According to r2SCAN+rVV10 with HSE06 band edges, P-3m1 SrMg2Sb2(0001) on P212121 BaSiO3(001) has a valence offset (film less substrate) of 4.17 eV and a conduction offset (film less substrate) of -0.990 eV.

At the r²SCAN level, Zr5N2 [C2/c] shows a mass that the first step takes up as Mg of 5.0 %.